When LaAl12O19 in #186 is calculated with r²SCAN, the mean Bader charge (La) is 1.88 e, the mean Bader charge (Al) is 2.57 e and the mean Bader charge (O) is -1.72 e. We ran r²SCAN+rVV10 on CsTbCdSe3 in #63 and found that its mean Bader charge (Cs) is 0.81 e, its mean Bader charge (Tb) is 1.89 e, its mean Bader charge (Cd) is 0.65 e and its mean Bader charge (Se) is -1.12 e.